First-principles data

[Miller's rule for second-harmonic generation (r2SCAN's χ⁽²⁾, scaled to HSE06's gap)] Hf3SiO8 in I-42m: effective nonlinear coefficient d_eff at 1064 nm in the optimum phase-matching direction = 1.43 pm/V